1. CNS3BrAsF6 (P-1): r²SCAN+rVV10 Bader volume averaged over C sites 7.6 Å³, Bader volume averaged over As sites 5.0 Å³, Bader volume averaged over N sites 16.0 Å³, Bader volume averaged over S sites 21.4 Å³, Bader volume averaged over Br sites 31.4 Å³, Bader volume averaged over F sites 14.9 Å³